Simulation summary

tetragonal Rb<sub>2</sub>VCl<sub>4</sub>Br<sub>2</sub>(101) surface [I4/mmm, no. 139], thickness t = 11.5 Å; r²SCAN+D3(BJ)-ATM; largest spin moment on one atom 1.004 μB
hexagonal V<sub>4</sub>Ni<sub>3</sub> [P6/mmm, no. 191]; RPA@r²SCAN; energy of formation -0.2 eV per atom
TaRh<sub>3</sub>, thin film exposing the (0001) face, approx. thickness 11 Å, Cu instead of the outermost Rh; HSE12s; work function 4.4 eV
CaLaS<sub>2</sub>, thin film exposing the (110) face, ~12 Å thick ({100} of the parent cubic lattice), outermost Ca replaced by Sr; PBEsol+SOC; work function 1.9 eV
fluorite-type PtSn2 [Fm-3m], W substituting for Sn, 1 in 16; DFT-HSE06; density of states within about 0.4 eV of the Fermi level 0.339 states/eV per atom
HfPt<sub>2</sub>, thin film exposing the (101) face, approximately 13 Å in thickness, {301}-oriented in the parent tetragonal frame, palladium in place of the outermost platinum; optB86b-vdW; density of states within about 0.2 eV of the Fermi level 0.424 states/eV per atom
rhombohedral Al<sub>4</sub>N<sub>2</sub>PAs [R3m, no. 160]; LAK; density of states within about 0.4 eV of the Fermi level 0.063 states/eV per atom
tetragonal Sc<sub>4</sub>ZrTaCo<sub>6</sub> [I4/mmm, no. 139]; DFT-r2SCAN; density 7.163 g/cm³; mean distance to the nearest neighbour 2.683 Å; lattice constant a 4.439 Å; lattice constant c 18.96 Å; mean distance from Zr to its 8 nearest neighbours 2.655 Å; mean distance from Ta to its 8 nearest neighbours 2.655 Å
Ca2Pt2Sn [Immm], (100) surface, 6.7 Å film; r²SCAN+SOC (remark: doubtful); density of states within about 0.2 eV of the Fermi level 0.528 states/eV per atom
orthorhombic Sr<sub>5</sub>MgZn<sub>2</sub> [Fmmm, no. 69]; DFT-HSE06; density of states within about 0.4 eV of the Fermi level 0.939 states/eV per atom
CaBe2P2 [P-3m1], (10-11) surface, 8.7 Å film; WC; ionization potential 3.9 eV
rhombohedral BaOsF<sub>6</sub>(11-20) surface [R-3m, no. 166], thickness t = 11.3 Å; HISS; calculated band gap 2.8 eV
monoclinic SrVO<sub>3</sub>(010) surface [P2<sub>1</sub>/m, no. 11], thickness t = 7.9 Å; HSEsol; electron affinity 1.7 eV
monoclinic Ag<sub>3</sub>Pt<sub>2</sub>Cu<sub>3</sub> [C2/m, no. 12]; DFT (LDA); density of states within about 0.4 eV of the Fermi level 0.368 states/eV per atom
SrTiF6 [Fm-3m], In substituting for Ti, 1 in 4; DFT-PBEsol; net spin moment of the cell 0.993 μB; largest spin moment on one atom 0.089 μB
W3MoSe8 [P-6m2], Te substituting for Se (site 4 of 4), 1 in 24; HSE06+D3(BJ) (remark: doubtful: it includes the strain energy of another functional's geometry); substitution energy 0.9 eV